Calculated properties

r2SCAN gives La-site Y (11-fold site) in La2CoGe2 [C2/m] (1 in 12) an energy of substitution of 0.12 eV.
LDA predicts that Te-site Bi (site 3 of 3) in Nb2W2Se5Te3 [P1] (1 in 6) (remark: doubtful: it includes the strain energy of another functional's geometry) has an energy of substitution of 0.85 eV.